When an O atom (bonded to 1 In, 1 Ga and 2 Zn; 3.36 Å from the defect) (the lower in coupling of 2 such) at an O vacancy (charge 0; the missing O was bonded to 2 In and 1 Zn; nearest metals Zn at 1.7 Å, In at 1.9 Å, In at 2.4 Å, Zn at 2.9 Å and Zn at 3.1 Å) in InGaZnO4 quenched into the amorphous state at 270 K ps⁻¹ is calculated with HSE06 on r2SCAN geometries (remark: such values missed their lab check; a learned potential made the glass), the quadrupole coupling C_Q of ¹⁷O is -3.46 MHz.